Calculated properties

| Formula | Space group | Functional | Result |
|---|---|---|---|
| LaCuP2 (lanthanum copper phosphide) | P4/nmm | DFT (r2SCAN) | nearest-neighbour Cu–P distance 2.38 Å; closest P–P contact distance 2.72 Å; nearest-neighbour La–P distance 3.02 Å |
| intermetallic Sc2MgAu4Zn | R-3m | DFT (r2SCAN) | average volume of scandium atoms by Bader partitioning 10.4 Å³; average volume of magnesium atoms by Bader partitioning 5.7 Å³; average volume of gold atoms by Bader partitioning 25.6 Å³; average volume of zinc atoms by Bader partitioning 13.7 Å³ |
| K3ScTa2O8 (potassium scandium tantalum oxide) | P-3m1 | DFT (r2SCAN) | hole eff. mass (ab plane) 3.2 m_0; hole effective mass along the c axis 3.6 m_0 |
| C4H4BrCuO4PS | P21/c | r2SCAN+rVV10 | ⟨q_Bader⟩(Cu) 1.28 e; ⟨q_Bader⟩(H) 0.39 e; ⟨q_Bader⟩(C) -0.28 e; ⟨q_Bader⟩(P) 3.71 e; ⟨q_Bader⟩(O) -1.41 e; ⟨q_Bader⟩(S) 0.30 e |
| C4H2KN3O | P2_1/c | r2SCAN+rVV10 | electron effective mass along [100] 4.8 m_0; electron effective mass along b 7.8 m_0 |
| Cu2NiSn | P4/mmm | DFT (r2SCAN) | resistivity × MFP, worst axis 8.61 ×10⁻¹⁶ Ω m² |
| intermetallic NiPt4Zn3 | I4/mmm | DFT (r2SCAN) | resistivity × MFP, worst axis 19.6 ×10⁻¹⁶ Ω m² |
| V2O2IBr | Pmm2 | r2SCAN+U+rVV10 | effective mass of electrons 3.30 m_0 |